trigonal IrFeRh₆ in P3̄m1, no. 164 / BEEF-vdW / magnetization M 0.55 Bohr magnetons per atom
W2VSe4Te2 in P3m1, -2% biaxial strain in the (0001) plane / HSE06+D3(BJ) / magnetization M 0.11 Bohr magnetons per atom
tetragonal Fe₂WNb₃ in P4/mmm, no. 123, antiferromagnetic order between adjacent (100) planes / MVS / magnetization M 0.00 Bohr magnetons per atom
hexagonal CoPu₂ in P6̄2m, no. 189, (0001) biaxial strain, ε∥ = +3.6%, ε⊥ = 0 / DFT (PBEsol) (remark: doubtful) / magnetization M 3.56 Bohr magnetons per atom